Computed values

formula; space group; theory; current spin polarization (majority spin positive) [%]
Heusler Co2NbAl; Fm-3m; GGA-PBEsol; 100